Simulation summary

| compound | system | method | remark | result |
|---|---|---|---|---|
| α-cristobalite SiO₂ cut along the (101) plane and hydroxylated to 4.9 Q³ Si–OH groups per nm² | etch step (*O)3SiBr + HCl(g) → (*O)3SiCl + HBr(g) (HCl replacing Br), in-plane cell area of 1.63 nm² | HSE06-D3(BJ)//r2SCAN+rVV10 with a CCSD(T) cluster correction | r2SCAN+rVV10 missed its lab check on barriers | Ea (from the adsorbed state) 2.37 eV; transition-state energy minus the sum of the isolated reactant energies 1.91 eV; reverse barrier from the adsorbed products 2.25 eV |
| Si(001)-(2×1):H surface with SB steps of the nonrebonded type, bare only at the reaction site | reaction H2O(g) → OH* + H* (dissociative adsorption) at two neighbouring atoms of a step's edge (bare Si and bare Si), surface supercell of 4.73 nm² | HSE06-D3(BJ)//r2SCAN+rVV10 | r2SCAN+rVV10 missed its lab check on barriers; a lower path may exist; a spin crossing wasn't calculated | Ea from the adsorbed state 0.13 eV; ΔE‡ measured from the infinitely separated reactants -0.76 eV; Ea,rev 2.03 eV |